formula; case; method; remark; ⁶⁷Zn quadrupole coupling constant (C_Q) [MHz]; electric-field-gradient (EFG) asymmetry η
Ga-Zn-O in the amorphous phase (Ga:Zn at. ratio 1:2); "Zn atom (bonded to 4 O; 2.76 Å from the defect) at interstitial H (charge -1; as a hydroxyl; nearest metals Ga at 2.3 Å, Zn at 2.4 Å, Ga at 2.6 Å, Ga at 2.7 Å and Zn at 2.8 Å)"; r2SCAN; "such values missed their lab check; a learned potential made the glass; it may ionize in a larger cell; metals trap two of the electrons, and in HSE06 such forms are almost never as stable as charge +1"; -7.0; 0.34
In-Zn-O in the amorphous phase (In:Zn at. ratio 1:2); "Zn atom (bonded to 3 O; to 4 O without the defect; 1.64 Å from the defect) at an O vacancy (charge 0; the missing O was bonded to 1 In and 2 Zn; nearest metals Zn at 1.6 Å, Zn at 1.6 Å, In at 1.9 Å, Zn at 3.3 Å and Zn at 3.4 Å)"; r2SCAN; "such values missed their lab check; a learned potential made the glass"; 18.8; 0.53
amorphous In-Ga-Zn oxide (In:Ga:Zn = 1:3:6); "Zn atom (neighbours O at 1.92, 2.09 and 2.15 Å; H at 1.62 Å; nearest metal Ga at 2.85 Å; 1.62 Å from the defect) at an O vacancy holding one H (charge -1; as H on metal; the missing O was bonded to 3 In and 1 Zn; nearest metals In at 2.1 Å, Zn at 2.3 Å, In at 2.4 Å, In at 2.4 Å and In at 3.1 Å)"; LAK on r²SCAN geometries; "such values missed their lab check; a learned potential made the glass; it may ionize in a larger cell; metals trap two of the electrons, and in HSE06 such forms are almost never as stable as charge +1"; 44.6; 0.72
amorphous indium gallium zinc oxide with an atomic ratio of In:Ga:Zn = 1:1:2; "Zn atom (bonded to 4 O; 3.89 Å from the defect) at an O vacancy holding one H (charge -1; as H on metal; the missing O was bonded to 1 Ga and 2 Zn; nearest metals Zn at 1.6 Å, Ga at 1.7 Å, Zn at 2.1 Å, Zn at 3.2 Å and Ga at 3.3 Å)"; r2SCAN; "such values missed their lab check; a learned potential made the glass; it may ionize in a larger cell; metals trap two of the electrons, and in HSE06 such forms are almost never as stable as charge +1"; 38.4; 0.41